Simulation summary

Within DFT (r2SCAN), PtRhFeW [I-4m2] is found to have a CIELAB lightness L* of 81, an a* (CIELAB colour) of 0.00, a colour coordinate b* of 0.00 and a CIE 1976 a,b chroma of 0.00. Rh3RuLa2P4 [P-4m2] was studied in DFT (r2SCAN), where its D(E_F) equals 0.42 per eV per atom. Pb2LiBr6 [Pnnm] was studied in r2SCAN+rVV10, where its average Li Bader charge equals 0.91 e, its average Pb Bader charge equals 1.24 e and its average Br Bader charge equals -0.57 e. Ga3IrNi2Ti3 [P-62m] was studied in DFT (r2SCAN), where its volume per atom equals 14.1 Å³ per atom.